DFT results

Task: estimate the one-shot HSE06 on r2SCAN+rVV10 orbitals and geometries result for an unsupported 2-cation-layer HfO2 (001) slab cleaved from the tetragonal P42/nmc phase (reference cell for hkl: 3.6 × 3.6 × 5.2 Å, adsorbate loading per face: 2 H2O per 25 Å²) (remark: not checked against measurements).
Answer: parent-crystal ΔE vs. bulk monoclinic (P21/c) 155.5 meV per cation

Q: What does r2SCAN+rVV10 give for an unsupported 8-cation-layer ZrO2 (112) slab cleaved from the tetragonal P42/nmc phase (Miller indices refer to a 3.6 × 3.6 × 5.2 Å cell, 1×2 supercell, clean surfaces) (remark: not checked against measurements)?
A: The parent-crystal ΔE vs. bulk monoclinic (P21/c) is 60.9 meV per cation.

Task: estimate the r2SCAN on r2SCAN+rVV10 geometries result for a free-standing (112) film of 8 cation layers cut from tetragonal (P42/nmc) Hf0.5Zr0.5O2 (indexed on a 3.6 × 3.6 × 5.2 Å cell, Hf and Zr in alternate planes, 2×1 cell, bare) (remark: not checked against measurements).
Answer: parent-crystal ΔE vs. bulk monoclinic (P21/c) 114.1 meV per cation